First-principles data

Task: estimate the PBEsol result for NbP (space group I41md) (at 5 GPa).
Answer: lowest optical phonon at the zone centre (negative if imaginary) 187.5 cm⁻¹

Task: estimate the PET-OMAD-S+D3(BJ) (machine-learned potential) result for Sc$_6$AlN$_7$ (space group #166).
Answer: lowest optical phonon at the zone centre (negative if imaginary) 101.7 cm⁻¹

Q: What does BLYP give for TaCu (space group P-6m2)?
A: The lowest optical phonon at the zone centre (negative if imaginary) is 100.7 cm⁻¹.

Q: What does PBEsol give for A15 Zr$_3$Au?
A: The lowest optical phonon at the zone centre (negative if imaginary) is 88.86 cm⁻¹.

Task: estimate the SevenNet-0 (machine-learned potential) result for potassium yttrium tetrafluoride (KYF$_4$) (space group #166) (under +3% shear between [0001] and [1$\bar{1}$00]).
Answer: lowest optical phonon at the zone centre (negative if imaginary) 83.04 cm⁻¹

Task: estimate the SevenNet-0 (machine-learned potential) result for Zr$_2$SiN$_4$ (space group #160).
Answer: lowest optical phonon at the zone centre (negative if imaginary) -60.16 cm⁻¹

Q: What does r2SCAN give for Sc$_2$InN$_3$ (space group #164)?
A: The lowest optical phonon at the zone centre (negative if imaginary) is 123.5 cm⁻¹, the mean electronic relative permittivity is 8.377, the long-wavelength refractive index (mean over directions) is 2.894 and the birefringence (extraordinary less ordinary index) is -0.049.

Q: What does EAM (force field) give for W$_3$Mo$_4$ (space group #160)?
A: The lowest optical phonon at the zone centre (negative if imaginary) is 140.6 cm⁻¹.

Q: What does PBE give for hcp Hf (space group P63/mmc)?
A: The lowest optical phonon at the zone centre (negative if imaginary) is 81.11 cm⁻¹.

Task: estimate the SevenNet-0 (machine-learned potential) result for Li$_2$TaPO$_6$ (space group #148).
Answer: lowest optical phonon at the zone centre (negative if imaginary) 125.0 cm⁻¹

Q: What does LDA give for In2AsSb (space group P-4m2) (on the lattice of In2PSb)?
A: The lowest optical phonon at the zone centre (negative if imaginary) is 36.79 cm⁻¹.

Q: What does PET-OMat-S (machine-learned potential) give for YAl3Ga2N6 (space group P3m1)?
A: The lowest optical phonon at the zone centre (negative if imaginary) is 78.05 cm⁻¹.